First-principles data

BeSe (space group F-43m, #216), three-layer (111) twin lamella, both interfaces combined, period 54 Å by DFT (r2SCAN) (remark: not checked against measurements; a shift away from the gap comes only from the repetition) => theoretical band gap narrowing -0.028 eV, valence band edge relative to the perfect crystal's 0.013 eV, conduction band edge relative to the perfect crystal's 0.042 eV
Ir (space group Fm-3m, #225), pair of substitutional copper (replacing iridium) and interstitial carbon atoms, 108-atom host supercell by RPBE on rescaled r²SCAN geometries (remark: not checked against measurements) => binding energy (of the most stable configuration found, positive if they attract) 0.342 eV
product adduct in the gas-phase ligand-exchange reaction of MoCl<sub>5</sub> with BH<sub>3</sub> to give MoHCl<sub>4</sub> and BH<sub>2</sub>Cl, doublet state by ωB97X-D3(BJ) (ωB97X-V for some structures) => entropy at 298 K and 1 bar relative to the separated reactants -144.5 J/(mol K)
atomic H adsorbed on Mo(110) precovered with 9.1 O per nm², 1.75 nm² cell by RPBE//rev-vdW-DF2 (remark: the same calculation in rev-vdW-DF2 missed its lab check on clean surfaces; the clean surface's cell may differ in width) => change in adsorption energy from the clean surface (positive if weaker) 0.18 eV
zinc-blende GaAs (space group F-43m), interstitial Al, in the lowest form on its migration path by hybrid DFT (HSE06) (remark: a rival form or path lies close; the same calculation in r2SCAN missed its lab check) => relaxation volume (charge +1, Fermi level at the valence band top) 20.3 Å³, relaxation volume (charge +1, Fermi level at the conduction band bottom) 39.1 Å³
O interstitial in amorphous In-Zn-O (In:Zn = 2:1), at a site where it rests at charge 0 as a peroxide ion, with O bonded to In at 2.07 Å, In at 2.37 Å, and O bonded to Zn at 2.02 Å, In at 2.26 Å, In at 2.28 Å, Fermi level at the conduction band minimum, against ½O2 by DD-PBE0 (remark: a learned potential made the glass; not checked against measurements, and a related check on crystals missed; a single hole may be bound too weakly; one site in one model; includes a lasting rearrangement of the glass) => formation energy (charge -1) 0.37 eV
PdCl<sub>2</sub> (bulk) (space group Pnnm), etch reaction PdCl2(s) + CO(g) → PdCl2(CO)(g) by HSE06-D3(BJ)//r²SCAN+rVV10 (remark: only r2SCAN+rVV10 has a lab check's verdict) => overall reaction energy per atom removed 1.35 eV
Ru(0001) with a terrace Cl coverage of 6.0 nm⁻², etch step *RuOCl + *Cl → RuOCl2(g) (the Ru is an adatom, and takes Cl from the terrace), in-plane supercell area: 1.01 nm2 by rev-vdW-DF2//r²SCAN+rVV10 (remark: not checked against measurements; a higher saddle may lie on the way; its electronic state is in doubt; the open-shell product is less sure; the saddle may be that of another motion) => overall barrier (largest rise from any state to a later one, desorption included) 4.02 eV